{"formula": "polar orthorhombic (Pca21) Hf0.5Zr0.5O2 with Ge on 6.25% of the cation sites", "case": "stress-free, single Hf15Zr15Ge2O64 special quasirandom structure, collective polarization reversal through the Pbcm intermediate with oxygen crossing the cation planes", "xc": "r²SCAN", "remark": "not checked against measurements", "ferroelectric switching barrier [meV per formula unit]": 176.3, "total energy change on polarization reversal with the dopant configuration frozen [meV per formula unit]": 0.1, "c-axis spontaneous polarization, half the polarization change on switching [μC cm⁻²]": 79.2}